DFT results

r²SCAN predicts that Ga4Ru3Sc [Pmma] has a Re εr at 633 nm wavelength of 3.9 and an imaginary part of the relative permittivity at 633 nm of 22. r²SCAN predicts that La2HfIr4Si3 [P-4m2] has an imaginary dielectric function ε2 (interband only) at 3 eV of 13 and an imaginary dielectric function ε2 (interband only) at 5 eV of 11.